DFT results

mTASK gives As2TlO4F (space group C2/m) an effective mass of electrons of 0.80 m_e.
DFT (PBEsol) predicts that PdPtTe2 (space group Pmmm) (remark: without LO-TO splitting) has a highest optical phonon frequency at Γ of 229 cm⁻¹.
r2SCAN meta-GGA predicts that Cs4Cu4Te3Se (space group Cm) (-4.5% uniaxial strain along [100]) has a length of lattice vector a of 11.12 Å, a length of lattice vector b of 10.71 Å, a unit cell dimension c of 8.593 Å, a volumetric mass density of 4.282 g/cc, a mean distance to the closest neighbouring atom of 2.838 Å and a minimum first-shell distance around Se of 2.270 Å.
r2SCAN meta-GGA gives barium aluminum niobate (space group Fm-3m) (remark: doubtful) an effective mass of electrons of 1.08 m_e.
DFT (PBEsol) gives TlRbHgTe (space group F-43m) a lowest zone-center optical phonon frequency (negative if imaginary) of 35.38 cm⁻¹, an energy at which optical absorption first reaches 10 per micrometre of 1.442 eV, a reflectance at 589 nm of 47.76 %, an index of refraction at 589 nm of 4.317, an imaginary refractive index (589 nm) of 2.187 and an index of refraction at 193 nm of 0.694.
DFT (PBEsol) gives TiPtPd2 (space group P4/mmm) (remark: doubtful: the average over energy may be far from the value at the Fermi level itself, and can even change the other way) a mean density of states in a window of roughly ±0.2 eV centred on EF of 0.393 states/eV per atom and an average electron speed at the Fermi level of 2.431 10⁵ m/s.
rMGGAC predicts that Pb2GaNbO6 (space group I4/m) (remark: doubtful) has an effective mass of electrons of 0.76 m_e.
HSE06 hybrid DFT predicts that KRbLi2ZrTe4 (space group P2) has a calculated direct band gap of 2.319 eV.
r2SCAN+D3(BJ)-ATM predicts that BaSrLa4Cd2O10 (space group I422) has an average volume per atom of 16 Å³/atom.
optB88-vdW gives Hf4O2AsTe (space group P-6m2) a mean density of states in a window of roughly ±0.2 eV centred on EF of 0.587 states/eV per atom.
DFT (PBEsol) predicts that SrCa3Cl8 (space group Pm-3m) has a hole eff. mass (directional harmonic avg.) of 0.932 m_e, a Voigt–Reuss–Hill shear modulus of 13.95 GPa, an E_Hill of 37.68 GPa, a maximum zone-centre vibrational frequency of the computational cell of 228.5 cm⁻¹, a VRH Poisson's ratio of 0.351 and a longitudinal sound velocity vl (polycrystalline) of 4.735 km s⁻¹.
DFT-LDA predicts that In2SbTe (space group P4/mmm) has a lowest zone-center optical phonon frequency (negative if imaginary) of 28.02 cm⁻¹.